WC run on LaNiSb [F4̄3m] finished: theoretical Eg^dir = 0.868 eV
r2SCAN+D3(BJ) run on LiNbO3-type MgTiO3 [R3c], +2% biaxial strain in the (10-10) plane finished: theoretical Eg^dir = 4.026 eV; vs measured: unstrained MgTiO3 (R-3): band gap = 3.7 eV (298 K)